Simulation summary

PBEsol gives Ga3B5N7P (P3m1) a hole effective mass (harmonic mean over directions) of 0.348 m₀.

r2SCAN predicts that rhombohedral Rb$_2$KCu$_3$Bi$_2$ (#166) has a hole effective mass (harmonic mean over directions) of 0.693 m₀.

PBEsol predicts that AgBiTe2 (R3m) has a hole effective mass (harmonic mean over directions) of 0.214 m₀.

mBEEF predicts that monoclinic Tl$_2$PbBr$_4$ (#12) (uniaxially strained by -3.6% along [100]) has a hole effective mass (harmonic mean over directions) of 0.558 m₀.

vdW-DF2 predicts that tetragonal Sr$_2$Sc$_2$O$_5$ (#123) (uniaxially strained by -3% along [100]) (remark: doubtful) has a hole effective mass (harmonic mean over directions) of 1.257 m₀.

TASK predicts that Na2AlGaS4 (C2) (remark: doubtful) has a hole effective mass (harmonic mean over directions) of 1.181 m₀.

OFR2 gives tetragonal Li$_4$ZrS$_4$ (#121) a hole effective mass (harmonic mean over directions) of 1.588 m₀.

r2SCAN predicts that monoclinic ZrTi$_3$O$_8$ (#6) (uniaxially strained by -2.4% along [010]) has a hole effective mass (harmonic mean over directions) of 1.666 m₀, a strain-induced change in total energy of 7.692 meV atom⁻¹ and a longitudinal stress in uniaxial tension (+) or compression (−) of -8.310 GPa.

r²SCAN+rVV10 predicts that triclinic SiGe$_3$N$_4$O$_2$ (#1) (+4.5% biaxial strain parallel to (001), zero out-of-plane strain) has a hole effective mass (harmonic mean over directions) of 3.224 m₀.

MS2 gives monoclinic CuAgSc$_2$S$_3$Te (#8) a hole effective mass (harmonic mean over directions) of 0.818 m₀.

r2SCAN gives CsRbH2Cl4 (I422) (at 1.5 GPa) a hole effective mass (harmonic mean over directions) of 1.328 m₀.

When HgSe (zinc blende, F-43m) at ambient pressure is measured, the hole mass is 0.78 m_e. rev-vdW-DF2 predicts that cinnabar-type mercury(II) selenide (at a pressure of 2 GPa) has a hole effective mass (harmonic mean over directions) of 0.749 m₀.

r²SCAN+rVV10 gives monoclinic C$_{16}$Co$_3$CrNO$_{14}$ (#11) (at a pressure of 2 GPa) (remark: doubtful) a hole effective mass (harmonic mean over directions) of 7.017 m₀.

LDA predicts that rhombohedral In$_2$Al$_3$P$_5$ (#160) has a hole effective mass (harmonic mean over directions) of 0.281 m₀.

HLE16 gives HfZrPdS6 (P1) (+1% biaxial strain in the (010) plane) a hole effective mass (harmonic mean over directions) of 0.905 m₀.

PBEsol predicts that MgMoN2 (P63/mmc) has a hole effective mass (harmonic mean over directions) of 0.408 m₀.